YAu4Ag2 (I4/mmm, #139) by DFT-r2SCAN → resistivity from phonons at 300 K (in the basal plane) 25.30 μΩ cm, resistivity from phonons at 300 K (along c) 27.58 μΩ cm, electron-phonon coupling constant λ 0.540, electrons' mean free path at 300 K 5.981 nm